Computed values

rigid-ion Morse (force field) predicts that ordered Mg$_{0.5}$Zn$_{0.5}$O (space group P3m1) (+3.6% biaxial (0001) strain at constant perpendicular cell length) has an elastic strain energy of 27.43 meV/atom and an avg. in-plane stress (+ = tension) of 9.451 GPa.
PBEsol predicts that SnSi2O6 (space group C222) (-2.4% uniaxial strain along [010]) has an average volume per atom of 16 Å³/atom.
PBEsol gives InGaO$_3$ (space group R3c) (+1.6% biaxial (11$\bar{2}$0) strain at constant perpendicular cell length) a calculated VBM–CBM gap of 1.4 eV. As measured, unstrained InGaO3 (β-Ga2O3 type, C2/m) has a band gap of 3.3 eV (approximate).
PET-OMat-S (machine-learned potential) predicts that ordered Sn$_{0.125}$Si$_{0.875}$ (space group P$\bar{4}$3m) (same cell size and shape as Si$_7$Ge) has an incompressibility of 99 GPa.